First-principles data

InGeP (P3m1, trigonal) by DFT (PBEsol) → reflectivity R(λ = 589 nm) 41.24 %, 589 nm refractive index 4.019, imaginary refractive index (589 nm) 1.472, 193 nm refractive index 0.960, imaginary refractive index (193 nm) 2.469
H2Ca2O3 (P-3m1), +1.6% uniaxial strain along [11-20], other dimensions held by HSE06+BSE → reflectivity R(λ = 589 nm) 8.738 %, 589 nm refractive index 1.839
Al₂In₄NAs₅ (P3m1, trigonal), external pressure of 1.5 GPa by DFT (PBEsol) → reflectivity R(λ = 589 nm) 34.95 %, 589 nm refractive index 3.824, imaginary refractive index (589 nm) 0.492, 193 nm refractive index 1.267, imaginary refractive index (193 nm) 2.380
Cd₂Zn₂SSe₃ (P4̄2₁m, tetragonal), constrained to the Mg₂Zn₂SSe₃ lattice by B3PW91 → reflectivity R(λ = 589 nm) 18.69 %, 589 nm refractive index 2.523, imaginary refractive index (589 nm) 0.000, 193 nm refractive index 3.234, imaginary refractive index (193 nm) 1.466
Cr-Ru compound Cr₇Ru (I4/mmm, tetragonal) by DFT (PBEsol) (remark: doubtful) → reflectivity R(λ = 589 nm) 66.62 %, 589 nm refractive index 4.475, imaginary refractive index (589 nm) 4.864, 193 nm refractive index 0.895, imaginary refractive index (193 nm) 2.414
ZnSe (zinc selenide) (I4̄3m, cubic) by G0W0+BSE → reflectivity R(λ = 589 nm) 17.71 %, 589 nm refractive index 2.453; vs experiment: ZnSe (phase not stated): refractive index = 2.39 (single crystal, at 10600 nm, cubic)
MnCo2Ge (Fm-3m), -1.6% biaxial strain in the (001) plane by DFT (r2SCAN) → reflectivity R(λ = 589 nm) 41.73 %, 589 nm refractive index 4.114, imaginary refractive index (589 nm) 1.444, 193 nm refractive index 1.839, imaginary refractive index (193 nm) 1.790
Pb₂FeTaO₆ (lead iron tantalum oxide) (P4/mmm, tetragonal) by DFT (PBEsol) (remark: not the ground state) → reflectivity R(λ = 589 nm) 24.06 %, 589 nm refractive index 2.887, imaginary refractive index (589 nm) 0.312, 193 nm refractive index 1.981, imaginary refractive index (193 nm) 1.953
Ge3Si3C4 (Imm2), +0.75% shear strain between [010] and [100] by r2SCAN+D3(BJ) → reflectivity R(λ = 589 nm) 18.39 %, 589 nm refractive index 2.438, imaginary refractive index (589 nm) 0.361, 193 nm refractive index 2.909, imaginary refractive index (193 nm) 2.641
HgTe (mercury telluride) (P6₃/mmc, hexagonal), external pressure of 4 GPa by revTPSS → reflectivity R(λ = 589 nm) 39.33 %, 589 nm refractive index 3.986, imaginary refractive index (589 nm) 1.192, 193 nm refractive index 1.316, imaginary refractive index (193 nm) 1.591; vs experiment: HgTe (F-43m) at ambient pressure: refractive index = 3.7
Al₂In₄Sb₃As₃ (P4̄m2, tetragonal) by DFT (r2SCAN) → reflectivity R(λ = 589 nm) 37.24 %, 589 nm refractive index 3.945, 193 nm refractive index 0.932, imaginary refractive index (193 nm) 2.308
Mg-Rh-Pt compound Mg₆Rh₂Pt (P3̄m1, trigonal) by MS0 → reflectivity R(λ = 589 nm) 55.74 %, 589 nm refractive index 2.234, imaginary refractive index (589 nm) 3.119, 193 nm refractive index 0.940, imaginary refractive index (193 nm) 1.633
Al₂In₂NAs₃ (P3m1, trigonal) by v2-sregTM → reflectivity R(λ = 589 nm) 30.47 %, 589 nm refractive index 3.412, imaginary refractive index (589 nm) 0.403, 193 nm refractive index 1.402, imaginary refractive index (193 nm) 2.419
Hf-V-In compound Hf₂VIn (P4/mmm, tetragonal), +1% biaxial (001) strain at constant perpendicular cell length by DFT (LDA) → reflectivity R(λ = 589 nm) 53.42 %, 589 nm refractive index 4.365, imaginary refractive index (589 nm) 2.949, 193 nm refractive index 1.215, imaginary refractive index (193 nm) 2.040
ThRhAs (thorium rhodium arsenide) (P4/nmm, tetragonal) by DFT (PBEsol) → reflectivity R(λ = 589 nm) 59.19 %, 589 nm refractive index 2.869, imaginary refractive index (589 nm) 3.626, 193 nm refractive index 1.295, imaginary refractive index (193 nm) 2.305
Al (Pa3̄, cubic) by DFT (r2SCAN) → reflectivity R(λ = 589 nm) 92.28 %, 589 nm refractive index 1.158, imaginary refractive index (589 nm) 7.440, 193 nm refractive index 0.120, imaginary refractive index (193 nm) 2.273; vs experiment: Al (Fm-3m): refractive index = 0.97 (at 600 nm, bulk metal)
NaCuSe (sodium copper selenide) (Cmme, orthorhombic), biaxially strained by -1% in the (001) plane by HSE06+BSE → reflectivity R(λ = 589 nm) 18.95 %, 589 nm refractive index 2.542
D022 Al₃V, under +2.4% shear between [100] and [001] by DFT (r2SCAN) → reflectivity R(λ = 589 nm) 53.87 %, 589 nm refractive index 5.306, imaginary refractive index (589 nm) 2.498, 193 nm refractive index 1.075, imaginary refractive index (193 nm) 3.275
Ta-Zn compound Ta₂Zn (Fmmm, orthorhombic), ε_[010] = +1%, uniaxial by WC → reflectivity R(λ = 589 nm) 54.16 %, 589 nm refractive index 3.046, imaginary refractive index (589 nm) 3.195, 193 nm refractive index 1.378, imaginary refractive index (193 nm) 2.545
RhSeSO₈ (Cm, monoclinic), external pressure of 8 GPa by SCAN+rVV10 → reflectivity R(λ = 589 nm) 13.69 %, 589 nm refractive index 2.146, imaginary refractive index (589 nm) 0.219, 193 nm refractive index 1.635, imaginary refractive index (193 nm) 0.788
Al₄Ru₆SiGe (C2/m, monoclinic), ε_[100] = -1%, uniaxial by DFT (r2SCAN) → reflectivity R(λ = 589 nm) 24.75 %, 589 nm refractive index 2.249, imaginary refractive index (589 nm) 1.183, 193 nm refractive index 2.542, imaginary refractive index (193 nm) 1.147
Sc-Ni-Al compound ScNiAl₂ (Cmcm, orthorhombic), ε_[100] = +1.2%, uniaxial by DFT (r2SCAN) → reflectivity R(λ = 589 nm) 54.11 %, 589 nm refractive index 2.917, imaginary refractive index (589 nm) 3.175, 193 nm refractive index 1.338, imaginary refractive index (193 nm) 2.421
rhombohedral perovskite CuLaO₃, ε_[112̄0] = +1%, uniaxial by DFT (PBEsol) → reflectivity R(λ = 589 nm) 43.81 %, 589 nm refractive index 1.376, imaginary refractive index (589 nm) 2.037, 193 nm refractive index 2.018, imaginary refractive index (193 nm) 0.705
4H-Ge by DFT (PBEsol) → reflectivity R(λ = 589 nm) 49.50 %, 589 nm refractive index 4.913, imaginary refractive index (589 nm) 1.987, 193 nm refractive index 0.796, imaginary refractive index (193 nm) 2.551; vs experiment: Ge (Fd-3m): refractive index = 4.01 (infrared window data)